{"compound": "ZnHg2S3", "space_group": "Cmc21, no. 36", "system": "conduction electrons", "method": "HSE06+SOC", "maximum power factor divided by relaxation time at 300 K [×10¹⁰ W/(m K² s)]": 1.4, "maximum power factor divided by relaxation time at 600 K [×10¹⁰ W/(m K² s)]": 3.7, "maximum power factor divided by relaxation time at 900 K [×10¹⁰ W/(m K² s)]": 6.7}
{"compound": "VAlO4", "space_group": "C2221, no. 20", "system": "conduction electrons", "method": "r²SCAN+SOC", "maximum power factor divided by relaxation time at 300 K [×10¹⁰ W/(m K² s)]": 18, "maximum power factor divided by relaxation time at 600 K [×10¹⁰ W/(m K² s)]": 25, "maximum power factor divided by relaxation time at 900 K [×10¹⁰ W/(m K² s)]": 24}
{"compound": "SnTiZr2O8", "space_group": "P2, no. 3", "system": "holes in the valence band", "method": "r²SCAN+SOC", "maximum power factor divided by relaxation time at 300 K [×10¹⁰ W/(m K² s)]": 18, "maximum power factor divided by relaxation time at 600 K [×10¹⁰ W/(m K² s)]": 29, "maximum power factor divided by relaxation time at 900 K [×10¹⁰ W/(m K² s)]": 32}
{"compound": "TlCu3Se2", "space_group": "C2/m", "system": "electrons", "method": "r²SCAN+SOC", "remark": "The undoped crystal's own electrons and holes change the coefficient by 10 μV/K or more up to 10¹⁸ per cm³ at 300 K, up to 10²⁰ at 600 K and up to 10²⁰ at 900 K, and the second set's often at heavier doping and lower temperature too. Those values hang on the gap, and on giving electrons and holes the same relaxation time. r2SCAN usually makes a gap too narrow. HSE06 gives these bands a gap of 0.62 eV", "maximum power factor divided by relaxation time at 300 K [×10¹⁰ W/(m K² s)]": 11, "maximum power factor divided by relaxation time at 600 K [×10¹⁰ W/(m K² s)]": 31, "maximum power factor divided by relaxation time at 900 K [×10¹⁰ W/(m K² s)]": 48}
{"compound": "Ba2ZnGe2O7", "space_group": "P-421m", "system": "electrons", "method": "r²SCAN+SOC", "maximum power factor divided by relaxation time at 300 K [×10¹⁰ W/(m K² s)]": 2.6, "maximum power factor divided by relaxation time at 600 K [×10¹⁰ W/(m K² s)]": 7.1, "maximum power factor divided by relaxation time at 900 K [×10¹⁰ W/(m K² s)]": 13}
{"compound": "BaZnP2O7", "space_group": "P-1", "system": "holes", "method": "r²SCAN+SOC", "remark": "The holes are so heavy that they may hop rather than move in bands, which the calculation assumes", "maximum power factor divided by relaxation time at 300 K [×10¹⁰ W/(m K² s)]": 5.3, "maximum power factor divided by relaxation time at 600 K [×10¹⁰ W/(m K² s)]": 6.3, "maximum power factor divided by relaxation time at 900 K [×10¹⁰ W/(m K² s)]": 8.6}
{"compound": "Er2O2S", "space_group": "P-3m1", "system": "holes", "method": "r²SCAN+SOC", "maximum power factor per unit relaxation time (PF/τ) for Seebeck magnitudes ≥ 100 μV/K at 300 K [×10¹⁰ W/(m K² s)]": 11}
{"compound": "CuHg2GaSe4", "space_group": "I-42m", "system": "electrons", "method": "r²SCAN+SOC", "remark": "The undoped crystal's own electrons and holes change the coefficient by 10 μV/K or more up to 10¹⁸ per cm³ at 300 K, up to 10¹⁹ at 600 K and up to 10¹⁹ at 900 K, and the second set's often at heavier doping and lower temperature too. Those values hang on the gap, and on giving electrons and holes the same relaxation time. r2SCAN can close a real gap", "maximum power factor divided by relaxation time at 300 K [×10¹⁰ W/(m K² s)]": 0.63, "maximum power factor divided by relaxation time at 600 K [×10¹⁰ W/(m K² s)]": 2.1, "maximum power factor divided by relaxation time at 900 K [×10¹⁰ W/(m K² s)]": 4.4}
{"compound": "HfGe2O6", "space_group": "C2/c, no. 15", "system": "holes in the valence band", "method": "HSE06+SOC", "maximum power factor divided by relaxation time at 300 K [×10¹⁰ W/(m K² s)]": 11, "maximum power factor divided by relaxation time at 600 K [×10¹⁰ W/(m K² s)]": 16, "maximum power factor divided by relaxation time at 900 K [×10¹⁰ W/(m K² s)]": 17}
{"compound": "gamma-InSe", "system": "holes in the valence band", "method": "HSE06+SOC", "maximum power factor divided by relaxation time at 300 K [×10¹⁰ W/(m K² s)]": 5.4, "maximum power factor divided by relaxation time at 600 K [×10¹⁰ W/(m K² s)]": 13, "maximum power factor divided by relaxation time at 900 K [×10¹⁰ W/(m K² s)]": 22}
{"compound": "BiCa2Ba2AsO", "space_group": "I4mm, no. 107", "system": "holes in the valence band", "method": "r²SCAN+SOC", "remark": "The undoped crystal's own electrons and holes change the coefficient by 10 μV/K or more up to 10¹⁹ per cm³ at 600 K and up to 10¹⁹ at 900 K, and the second set's often at heavier doping and lower temperature too. Those values hang on the gap, and on giving electrons and holes the same relaxation time. r2SCAN usually makes a gap too narrow. HSE06 gives these bands a gap of 0.39 eV", "maximum power factor divided by relaxation time at 300 K [×10¹⁰ W/(m K² s)]": 4.1, "maximum power factor divided by relaxation time at 600 K [×10¹⁰ W/(m K² s)]": 9.0, "maximum power factor divided by relaxation time at 900 K [×10¹⁰ W/(m K² s)]": 12}
{"compound": "VInO4", "space_group": "I41/amd, no. 141", "system": "holes in the valence band", "method": "HSE06+SOC", "maximum power factor divided by relaxation time at 300 K [×10¹⁰ W/(m K² s)]": 9.1, "maximum power factor divided by relaxation time at 600 K [×10¹⁰ W/(m K² s)]": 24, "maximum power factor divided by relaxation time at 900 K [×10¹⁰ W/(m K² s)]": 36}
{"compound": "SnAg2BaSeS3", "space_group": "P1, no. 1", "system": "holes in the valence band", "method": "HSE06+SOC", "maximum power factor divided by relaxation time at 300 K [×10¹⁰ W/(m K² s)]": 2.9, "maximum power factor divided by relaxation time at 600 K [×10¹⁰ W/(m K² s)]": 7.9, "maximum power factor divided by relaxation time at 900 K [×10¹⁰ W/(m K² s)]": 14}
{"compound": "Ga4HgSb4Te", "space_group": "R3m, no. 160", "system": "holes in the valence band", "method": "r²SCAN+SOC", "remark": "The undoped crystal's own electrons and holes change the coefficient by 10 μV/K or more up to 10¹⁸ per cm³ at 300 K, up to 10¹⁹ at 600 K and up to 10¹⁹ at 900 K, and the second set's often at heavier doping and lower temperature too. Those values, of which some even have their sign reversed, hang on the gap, and on giving electrons and holes the same relaxation time. r2SCAN usually makes a gap too narrow. HSE06 gives these bands a gap of 0.34 eV", "maximum power factor per unit relaxation time (PF/τ) for Seebeck magnitudes ≥ 100 μV/K at 600 K [×10¹⁰ W/(m K² s)]": 6.8, "maximum power factor per unit relaxation time (PF/τ) for Seebeck magnitudes ≥ 100 μV/K at 900 K [×10¹⁰ W/(m K² s)]": 15}
{"compound": "4H-AlN", "space_group": "P63mc", "system": "holes", "method": "HSE06+SOC", "maximum power factor divided by relaxation time at 300 K [×10¹⁰ W/(m K² s)]": 14, "maximum power factor divided by relaxation time at 600 K [×10¹⁰ W/(m K² s)]": 38, "maximum power factor divided by relaxation time at 900 K [×10¹⁰ W/(m K² s)]": 59}
{"compound": "Pd3NiZrHf2As4", "space_group": "Pm, no. 6", "system": "conduction electrons", "method": "HSE06+SOC", "maximum power factor divided by relaxation time at 300 K [×10¹⁰ W/(m K² s)]": 1.2, "maximum power factor divided by relaxation time at 600 K [×10¹⁰ W/(m K² s)]": 4.2, "maximum power factor divided by relaxation time at 900 K [×10¹⁰ W/(m K² s)]": 6.3}